Formula; Space group; Method; Result
CaYCuS3; Pnma, No. 62; r2SCAN; "m*h,∥c 0.74 m0; hole effective mass along b 1.4 m0; hole effective mass along the a axis 2.1 m0"
Ra(AsF6)2; P1, No. 1; r2SCAN+rVV10; valence-band hole effective mass at an angle of 6° to the reciprocal axis c* 20 m0
AlBr2Cl; Amm2; r2SCAN+rVV10; "hole effective mass along b 1.6 m0; m*h,∥c 2.6 m0; hole effective mass along the a axis 2.6 m0"
C5H7N3O4; P-1, No. 2; r2SCAN+rVV10; "mh* along [101] 15 m0; hole effective mass mh* at 15° to the [1−1−1] axis 22 m0"
SrLa2ThN4; Fmm2; r2SCAN; "hole effective mass along b 0.58 m0; hole effective mass along the a axis 0.97 m0; m*h,∥c 1.0 m0"
KLiSnAs2; C2/m, No. 12; r2SCAN+rVV10; "hole effective mass along b 0.33 m0; hole effective mass along the a axis 3.7 m0"
CsAgHBr3; C2/m, No. 12; r2SCAN+rVV10; "hole effective mass along b 0.69 m0; hole effective mass at 9 degrees from the crystallographic c direction 2.5 m0; hole eff. mass (9° from bc-plane normal) 16 m0"
AgNb3O8; P21/c, No. 14; r2SCAN; "hole effective mass along the a axis 3.9 m0; hole effective mass along b 5.7 m0"
C15H15BF4N2; P21, No. 4; r2SCAN+rVV10; "hole effective mass along the a axis 2.3 m0; hole effective mass along b 11 m0; hole effective mass perpendicular to the ab plane 41 m0"
CaMgSc4S8; R3m, No. 160; r2SCAN; "hole effective mass in the ab plane 3.3 m0; m*h,∥c 8.2 m0"
Ag6Cl5F; C2/m, No. 12; r2SCAN; "mh* along [10−1] 0.76 m0; hole effective mass along b 1.4 m0; mh* along [101] 3.0 m0"
MgH4C4O6; C2/c, No. 15; r2SCAN; "hole effective mass mh* at 14° to the [10−1] axis 3.6 m0; hole effective mass mh* at 6° to the [101] axis 7.4 m0; hole effective mass along b 45 m0"